PBEsol gives ordered GaP0.6Sb0.4 (space group R3m) a volume of 23 Å³/atom.
GW (G0W0 from PBE) gives ordered ZrS0.5Se1.5 (space group P3m1) (at the lattice parameters of Sn2SSe3) a computed band gap of 1.0 eV.
LDA predicts that zinc-blende BeS (space group F-43m) (+1.5% uniaxial strain along [001]) has a volume of 14 Å³/atom.
rev-vdW-DF2 predicts that Ge2Si3C3Sn2 (space group P3m1) has a density of states within about 0.2 eV of the Fermi level of 0.211 states/eV per atom.